Simulation summary

According to r²SCAN, orthorhombic NbFeP (#62) has a volumetric mass density of 7.91 g/cm^3, a signed distance to the hull of all other phases (positive above) of -49 meV/atom, an atomization energy per atom of 5.61 eV atom⁻¹ and a density of states at the Fermi energy of 0.26 per eV per atom.

According to r²SCAN, orthorhombic lanthanum orthoniobate (#36) has a magnetic moment per atom of 0.0 μ_B/atom.

According to r²SCAN, hexagonal NaLa2Cu2Br2 (#187) has a volumetric mass density of 5.23 g/cm^3, a signed distance to the hull of all other phases (positive above) of 26 meV/atom, an atomization energy per atom of 3.82 eV atom⁻¹ and a density of states at the Fermi energy of 0.43 per eV per atom.

According to r²SCAN, tetragonal Ba2CaCu2O6 (#139) has a cell volume per atom of 14 A^3/atom.

According to r²SCAN, trigonal Na2Sn2Ge2O7 (#150) has a volumetric mass density of 4.55 g/cm^3 and an atomization energy per atom of 4.56 eV atom⁻¹.

According to r²SCAN, rhombohedral Li6CaPb2O6 (#148) has an average electron effective mass of 1.13 m0.

At the r2SCAN+rVV10 level, hexagonal copper(II) sulphide (#187) shows a magnetic moment per atom of 0.0 μ_B/atom.

According to r²SCAN, cubic KSrNb2O6 (#225) has a formation energy from the elements of -3.0 eV atom⁻¹.

According to HSE06, trigonal Ge2Sb2Se3S2 (#164) has a calculated band gap of 0.9 eV.

At the an independent-particle absorption spectrum (r2SCAN, shifted to HSE06's gap) level, hexagonal NaSnP (#186) shows an IPA optical dielectric constant of 9.43 and a calculated absorption onset relative to the band gap of 0.85 eV.

At the r²SCAN level, tetragonal BaBiO2Br (#107) shows a volumetric mass density of 6.66 g/cm^3 and an atomization energy per atom of 4.31 eV atom⁻¹.

At the r²SCAN level, monoclinic K2PbIn2O6 (#12) shows an electron density-of-states effective mass of 0.41 m0, a smallest principal value of the conduction-band effective mass tensor of 0.35 m0, an electron effective mass in the heaviest direction of 0.59 m0, a vertical energy gap from the conduction band edge to the next band up of 3.49 eV, a valence-band DOS effective mass of 9.84 m0 and an effective hole mass mh* along the direction of smallest mass of 2.02 m0.

At the a learned potential, quasi-harmonic to first order, on a structure that the potential relaxed and DFT didn't level, orthorhombic NiSi2P3 (#44) shows a coefficient of linear thermal expansion parallel to c at 300 K (machine learning force field) of 4.5 ×10⁻⁶ K⁻¹.

According to GGA-PBE, cubic YSb7 (#221) has a formation energy from the elements of -0.2 eV atom⁻¹.

At the PBEsol, from the optical spectrum level, ThPtP (I41md) (wavelength: 633, thickness: 10) shows a plasma frequency of the conduction electrons of 2.86 eV.

According to r²SCAN, orthorhombic TaNiH3 (#63) has a formation energy from the elements of -0.1 eV atom⁻¹.